transition-state theory on HSE06-D3(BJ)//r2SCAN+rVV10 (no better than guessing on published processes) run on amorphous WO3 with 4.1 OH per nm² (a model of tungsten's native oxide) versus amorphous SiO2 with 4.1 OH per nm², initial uptake of MoCl5 after the inhibitor butylphosphonic acid (100 Pa; a layer with a one-molecule gap in each cell wherever it stays), precursor at 10 Pa (remark: r2SCAN+rVV10 missed its lab check on sticking probabilities; first steps on ideal surfaces, not a film's selectivity; one patch of a glass that a learned potential made; the slab has a lower form; this approach missed its lab check on selectivity; uptake on oxidised W is rough) finished: log10 of the uptake rate on oxidised W over that on SiO2 (250 °C) = 0.0, log10 of the uptake rate on oxidised W over that on SiO2 (400 °C) = -0.2, log10 of the uptake rate on oxidised W over that on SiO2 (550 °C) = -0.7